{"formula": "In₂SnSb", "sg": "R3m", "xc": "HISS", "calculated band gap [eV]": 0.00}
{"formula": "ilmenite CdSnO3", "sg": "R-3", "case": "+0.75% uniaxial strain along [11-20]", "lab value": "unstrained CdSnO3 (ilmenite, R-3): band gap 3.07 eV", "xc": "GW (G0W0@PBE)", "calculated band gap [eV]": 2.27}
{"formula": "ordered Mg₀.₂Zn₀.₈Se₀.₆Te₀.₄", "sg": "R3m", "case": "biaxially strained by +1% in the (0001) plane", "xc": "RS-DDH+SOC", "calculated band gap [eV]": 1.35}
{"formula": "Yb₆LuScO₂", "sg": "Fm-3m", "xc": "DFT-r2SCAN", "calculated band gap [eV]": 0.00}
{"formula": "MgCdTeS", "sg": "Pm", "case": "+5.4% shear strain between [001] and [010]", "xc": "evGW0@r2SCAN", "calculated band gap [eV]": 2.31}
{"formula": "6H-SiC", "sg": "P63mc", "case": "at 5 GPa", "lab value": "SiC (6H, P63mc) at ambient pressure: band gap 3.0 eV (298 K)", "xc": "GFN1-xTB (tight binding)", "calculated band gap [eV]": 2.26}
{"formula": "Fe₂PbO₄", "sg": "Fd-3m", "xc": "PBEsol+U", "remark": "not the ground state", "calculated band gap [eV]": 0.39}
{"formula": "Lu2CCl2", "sg": "R-3m", "case": "at 3 GPa", "xc": "N12-SX", "calculated band gap [eV]": 1.32}
{"formula": "BaNiS3", "sg": "P63/mmc", "xc": "DFT-r2SCAN", "calculated band gap [eV]": 0.00}
{"formula": "LuO₂", "sg": "C2/m", "xc": "DD-r2SCANH", "calculated band gap [eV]": 7.06}
{"formula": "Cu2CdGeSe3Te", "sg": "Cm", "xc": "DFT-HSE06", "calculated band gap [eV]": 0.81}
{"formula": "In₂Al₃GaAs₄P₂", "sg": "Cm", "xc": "r2SCAN+D3(BJ)", "calculated band gap [eV]": 1.11}